Computed values

When MgInGaTe<sub>2</sub>Se<sub>2</sub> (space group R3m) is calculated with r2SCAN+rVV10, the modulus of rigidity (G) is 17 GPa and the Young's modulus E is 42 GPa.
We ran HSE06+D3 on In<sub>2</sub>GaSiS<sub>3</sub> (space group P-3m1) and found that its theoretical direct gap E<sub>g</sub>^dir is 1.64 eV, its bandgap calculated with spin–orbit coupling (SOC) is 1.64 eV, its D<sub>calc</sub> is 4.32 g/cc and its energy above the convex hull of competing phases is 55 meV per atom.